Calculated properties

triclinic C10H8Br2N2Zn (space group P-1, triclinic) was studied in r2SCAN+rVV10 shifted to the HSE06 gap, where its refractive index n (λ → ∞) equals 1.85, its ε_inf equals 3.44, its real part of the complex refractive index at 589 nm equals 1.92, its optical anisotropy Δn in the long-wavelength limit equals 0.373, its birefringence at 589 nm equals 0.449 and its constringence equals 16.
Within r2SCAN shifted to the HSE06 gap, orthorhombic Co3VSe2S2 (space group Cmm2, orthorhombic) is found to have a refractive index n (λ → ∞) of 3.14, an ε_inf of 9.89, a real part of the complex refractive index at 589 nm of 4.15, an optical anisotropy Δn in the long-wavelength limit of 0.372, a birefringence at 589 nm of 0.345 and a direct-transition absorption onset at α = 1 × 10⁴ cm⁻¹ of 1.78 eV.
Within r2SCAN+U shifted to the HSE06 gap, BaLa8CoSi6O26 (space group P1) is found to have a refractive index n (λ → ∞) of 1.85, an ε_inf of 3.42, a real part of the complex refractive index at 589 nm of 1.87, an optical anisotropy Δn in the long-wavelength limit of 0.016, a birefringence at 589 nm of 0.017 and a constringence of 51.
Within r2SCAN+rVV10 shifted to the HSE06 gap, monoclinic C14H12Br2HgN2O4 (space group C2/c, monoclinic) is found to have a refractive index n (λ → ∞) of 1.80, an ε_inf of 3.23, a real part of the complex refractive index at 589 nm of 1.84, an optical anisotropy Δn in the long-wavelength limit of 0.255, a birefringence at 589 nm of 0.286 and a constringence of 24.
Within r2SCAN+rVV10 shifted to the HSE06 gap, tetragonal AgAl5Te8 (space group P-42m, tetragonal) is found to have a refractive index n (λ → ∞) of 2.73, an ε_inf of 7.44, a real part of the complex refractive index at 589 nm of 3.05, an optical anisotropy Δn in the long-wavelength limit of 0.036, a birefringence at 589 nm of 0.048 and a direct-transition absorption onset at α = 1 × 10⁴ cm⁻¹ of 2.04 eV.
Within r2SCAN shifted to the HSE06 gap, tetragonal HfTiON2 (space group I4mm, tetragonal) is found to have a refractive index n (λ → ∞) of 2.40, an ε_inf of 5.76, a real part of the complex refractive index at 589 nm of 2.62, an optical anisotropy Δn in the long-wavelength limit of 0.381, a birefringence at 589 nm of 0.594 and a direct-transition absorption onset at α = 1 × 10⁴ cm⁻¹ of 2.54 eV.
Within r2SCAN+U shifted to the HSE06 gap, CrTaF6 (space group Fm-3m) is found to have a refractive index n (λ → ∞) of 2.09, an ε_inf of 4.35, a real part of the complex refractive index at 589 nm of 0.02, a direct-transition absorption onset at α = 1 × 10⁴ cm⁻¹ of 1.48 eV, a theoretical absorption onset energy minus bandgap of 0.57 eV and a direct-transition absorption onset at α = 10 × 10⁴ cm⁻¹ of 1.51 eV.
Within r2SCAN+rVV10 shifted to the HSE06 gap, triclinic C7H5Cl2N3 (space group P-1, triclinic) is found to have a refractive index n (λ → ∞) of 1.81, an ε_inf of 3.27, a real part of the complex refractive index at 589 nm of 1.85, an optical anisotropy Δn in the long-wavelength limit of 0.301, a birefringence at 589 nm of 0.338 and a constringence of 24.
monoclinic Ti7Cl16 (space group P21/c, monoclinic) was studied in r2SCAN+U shifted to the HSE06 gap, where its refractive index n (λ → ∞) equals 2.08, its ε_inf equals 4.32, its real part of the complex refractive index at 589 nm equals 1.68, its optical anisotropy Δn in the long-wavelength limit equals 0.409, its birefringence at 589 nm equals 0.851 and its direct-transition absorption onset at α = 1 × 10⁴ cm⁻¹ equals 1.28 eV.
Within r2SCAN+rVV10 shifted to the HSE06 gap, triclinic C20H20N4 (space group P-1, triclinic) is found to have a refractive index n (λ → ∞) of 1.76, an ε_inf of 3.09, a real part of the complex refractive index at 589 nm of 1.80, an optical anisotropy Δn in the long-wavelength limit of 0.383, a birefringence at 589 nm of 0.433 and a constringence of 24.
Within r2SCAN shifted to the HSE06 gap, hexagonal Cs3NbF8 (space group P63mc, hexagonal) is found to have a refractive index n (λ → ∞) of 1.54, an ε_inf of 2.37, a real part of the complex refractive index at 589 nm of 1.55, an optical anisotropy Δn in the long-wavelength limit of 0.009, a birefringence at 589 nm of 0.009 and a constringence of 67.
Within r2SCAN shifted to the HSE06 gap, trigonal Ba4Ta2O9 (space group P-3c1, trigonal) is found to have a refractive index n (λ → ∞) of 1.93, an ε_inf of 3.73, a real part of the complex refractive index at 589 nm of 1.97, an optical anisotropy Δn in the long-wavelength limit of 0.070, a birefringence at 589 nm of 0.075 and a constringence of 39.
monoclinic KFeAlF6 (space group C2/c, monoclinic) was studied in r2SCAN+U shifted to the HSE06 gap, where its refractive index n (λ → ∞) equals 1.38, its ε_inf equals 1.91, its real part of the complex refractive index at 589 nm equals 1.39, its optical anisotropy Δn in the long-wavelength limit equals 0.003, its birefringence at 589 nm equals 0.003 and its constringence equals 94.
monoclinic Na3Ca2WO6 (space group C2/m, monoclinic) was studied in r2SCAN+U shifted to the HSE06 gap, where its refractive index n (λ → ∞) equals 1.92, its ε_inf equals 3.70, its real part of the complex refractive index at 589 nm equals 1.96, its optical anisotropy Δn in the long-wavelength limit equals 0.088, its birefringence at 589 nm equals 0.155 and its direct-transition absorption onset at α = 1 × 10⁴ cm⁻¹ equals 2.05 eV.
Within r2SCAN shifted to the HSE06 gap, reidite-type HfSiO4 is found to have a refractive index n (λ → ∞) of 1.93, an ε_inf of 3.74, a real part of the complex refractive index at 589 nm of 1.96, an optical anisotropy Δn in the long-wavelength limit of 0.017, a birefringence at 589 nm of 0.019 and a constringence of 64. Measurements on HfSiO4 (phase not stated) find an electronic permittivity of 3.8.
monoclinic Bi6ZnO7(PO4)2 (space group C2, monoclinic) was studied in r2SCAN shifted to the HSE06 gap with spin–orbit coupling, where its refractive index n (λ → ∞) equals 2.16, its ε_inf equals 4.66, its real part of the complex refractive index at 589 nm equals 2.23, its optical anisotropy Δn in the long-wavelength limit equals 0.062, its birefringence at 589 nm equals 0.070 and its constringence equals 21.
Ag2BeGeO4 (space group I-4) was studied in r2SCAN shifted to the HSE06 gap, where its refractive index n (λ → ∞) equals 1.99, its ε_inf equals 3.95, its real part of the complex refractive index at 589 nm equals 2.06, its optical anisotropy Δn in the long-wavelength limit equals 0.016, its birefringence at 589 nm equals 0.021 and its direct-transition absorption onset at α = 1 × 10⁴ cm⁻¹ equals 2.61 eV.
SbP4O12 (space group C2/c) was studied in r2SCAN shifted to the HSE06 gap, where its refractive index n (λ → ∞) equals 1.85, its ε_inf equals 3.41, its real part of the complex refractive index at 589 nm equals 1.82, its optical anisotropy Δn in the long-wavelength limit equals 0.056, its birefringence at 589 nm equals 0.078 and its direct-transition absorption onset at α = 1 × 10⁴ cm⁻¹ equals 1.26 eV.
tetragonal NiFePa2O8 (space group I-4, tetragonal) was studied in r2SCAN+U shifted to the HSE06 gap, where its refractive index n (λ → ∞) equals 2.39, its ε_inf equals 5.69, its real part of the complex refractive index at 589 nm equals 2.55, its optical anisotropy Δn in the long-wavelength limit equals 0.041, its birefringence at 589 nm equals 0.075 and its direct-transition absorption onset at α = 1 × 10⁴ cm⁻¹ equals 2.67 eV.
Within r2SCAN+U shifted to the HSE06 gap, CsGeVF6 (space group P1) is found to have a refractive index n (λ → ∞) of 1.51, an ε_inf of 2.29, a real part of the complex refractive index at 589 nm of 1.53, an optical anisotropy Δn in the long-wavelength limit of 0.045, a birefringence at 589 nm of 0.047 and a constringence of 54.
Within r2SCAN+rVV10 shifted to the HSE06 gap, monoclinic Pb3GeBr6Cl2 (space group C2/m, monoclinic) is found to have a refractive index n (λ → ∞) of 2.23, an ε_inf of 4.97, a real part of the complex refractive index at 589 nm of 2.36, an optical anisotropy Δn in the long-wavelength limit of 0.085, a birefringence at 589 nm of 0.106 and a constringence of 11.
Within r2SCAN shifted to the HSE06 gap, monoclinic Ca2MgMoO6 (space group C2/m, monoclinic) is found to have a refractive index n (λ → ∞) of 2.17, an ε_inf of 4.72, a real part of the complex refractive index at 589 nm of 2.27, an optical anisotropy Δn in the long-wavelength limit of 0.028, a birefringence at 589 nm of 0.033 and a constringence of 16.
cubic SrCu3Zr4O12 (space group Im-3, cubic) was studied in r2SCAN shifted to the HSE06 gap, where its refractive index n (λ → ∞) equals 2.07, its ε_inf equals 4.30, its real part of the complex refractive index at 589 nm equals 2.12, its constringence equals 29, its direct-transition absorption onset at α = 1 × 10⁴ cm⁻¹ equals 3.94 eV and its theoretical absorption onset energy minus bandgap equals 0.24 eV.
CaRuVO6 (space group P-31c) was studied in r2SCAN shifted to the HSE06 gap, where its refractive index n (λ → ∞) equals 2.49, its ε_inf equals 6.19, its real part of the complex refractive index at 589 nm equals 2.77, its optical anisotropy Δn in the long-wavelength limit equals 0.405, its birefringence at 589 nm equals 0.630 and its direct-transition absorption onset at α = 1 × 10⁴ cm⁻¹ equals 2.50 eV.
Within r2SCAN+rVV10 shifted to the HSE06 gap, orthorhombic NaLiPbCl4 (space group Imma, orthorhombic) is found to have a refractive index n (λ → ∞) of 1.82, an ε_inf of 3.32, a real part of the complex refractive index at 589 nm of 1.87, an optical anisotropy Δn in the long-wavelength limit of 0.019, a birefringence at 589 nm of 0.022 and a constringence of 26.
Within r2SCAN+rVV10 shifted to the HSE06 gap, orthorhombic RbTlPdBr4 (space group Pmmm, orthorhombic) is found to have a refractive index n (λ → ∞) of 1.96, an ε_inf of 3.85, a real part of the complex refractive index at 589 nm of 2.05, an optical anisotropy Δn in the long-wavelength limit of 0.243, a birefringence at 589 nm of 0.312 and a direct-transition absorption onset at α = 1 × 10⁴ cm⁻¹ of 3.24 eV.
Within r2SCAN shifted to the HSE06 gap, orthorhombic BaCN2 (space group Pnma, orthorhombic) is found to have a refractive index n (λ → ∞) of 1.82, an ε_inf of 3.30, a real part of the complex refractive index at 589 nm of 1.86, an optical anisotropy Δn in the long-wavelength limit of 0.412, a birefringence at 589 nm of 0.453 and a constringence of 29.
Within r2SCAN shifted to the HSE06 gap, metanatrolite (Na2Al2Si3O10) (space group C2, monoclinic) is found to have a refractive index n (λ → ∞) of 1.54, an ε_inf of 2.36, a real part of the complex refractive index at 589 nm of 1.55, an optical anisotropy Δn in the long-wavelength limit of 0.005, a birefringence at 589 nm of 0.005 and a constringence of 76.
Within r2SCAN shifted to the HSE06 gap, monoclinic AgScSe2 (space group Cm, monoclinic) is found to have a refractive index n (λ → ∞) of 2.98, an ε_inf of 8.90, a real part of the complex refractive index at 589 nm of 3.51, an optical anisotropy Δn in the long-wavelength limit of 0.165, a birefringence at 589 nm of 0.227 and a direct-transition absorption onset at α = 1 × 10⁴ cm⁻¹ of 2.21 eV.
monoclinic Rb3ThCl7 (space group Cm, monoclinic) was studied in r2SCAN+rVV10 shifted to the HSE06 gap, where its refractive index n (λ → ∞) equals 1.62, its ε_inf equals 2.63, its real part of the complex refractive index at 589 nm equals 1.64, its optical anisotropy Δn in the long-wavelength limit equals 0.015, its birefringence at 589 nm equals 0.017 and its constringence equals 45.
Within r2SCAN+U shifted to the HSE06 gap, orthorhombic V5O4(BO3)2 (space group P21212, orthorhombic) is found to have a refractive index n (λ → ∞) of 2.14, an ε_inf of 4.59, a real part of the complex refractive index at 589 nm of 1.96, an optical anisotropy Δn in the long-wavelength limit of 0.080, a birefringence at 589 nm of 0.999 and a direct-transition absorption onset at α = 1 × 10⁴ cm⁻¹ of 1.71 eV.
CeMgCl6 (space group C2/m) was studied in r2SCAN+rVV10 shifted to the HSE06 gap, where its refractive index n (λ → ∞) equals 1.90, its ε_inf equals 3.61, its real part of the complex refractive index at 589 nm equals 2.00, its optical anisotropy Δn in the long-wavelength limit equals 0.095, its birefringence at 589 nm equals 0.136 and its constringence equals 8.7.